Simulation summary

1. Cs1 F6 I1 in R-3, #148: r2SCAN (remark: doubtful: two programs disagree under PBEsol) k (193 nm) 0.000
2. O3 U1 in P6/mmm, #191: PBEsol k (193 nm) 2.016
3. CuSiBiS in R3m: PBEsol k (193 nm) 2.231
4. β-ZnMoO4: r2SCAN (remark: doubtful: two programs disagree under PBEsol) k (193 nm) 0.876
5. cubic perovskite KNbO3: PBEsol (remark: doubtful: two programs disagree under PBEsol) k (193 nm) 0.535
6. Ca1 Mo2 O8 Pb1 in I-4, #82: PBEsol (remark: doubtful: two programs disagree under PBEsol) k (193 nm) 1.102
7. Na1 O8 Sc1 W2 in P-3m1, #164: PBEsol (remark: doubtful: two programs disagree under PBEsol) k (193 nm) 1.019
8. Cs1 Ge2 K1 Sb2 in P3m1, #156: PBEsol k (193 nm) 1.808
9. Hf2 K2 O5 in C2/m, #12: r2SCAN (remark: doubtful: two programs disagree under PBEsol) k (193 nm) 0.375
10. Al1 Na1 O8 W2 in P-3m1, #164: HSE06 (remark: doubtful: two programs disagree under PBEsol) k (193 nm) 0.096
11. Cu3 Ta1 in Pmmn, #59: PBEsol (remark: doubtful) k (193 nm) 2.192
12. Ag2 Bi1 S4 Sc1 in P2/m, #10: PBEsol k (193 nm) 1.851
13. Sr3PbHf2O9 in P-3m1: PBEsol k (193 nm) 1.658
14. CsInBiH in P3m1: PBEsol k (193 nm) 1.417
15. F6 Pt1 Tl2 in P-3m1, #164: r2SCAN (remark: doubtful: two programs disagree under PBEsol) k (193 nm) 0.922
16. Pb4CdSeTe4 in I4/mmm: PBEsol k (193 nm) 1.607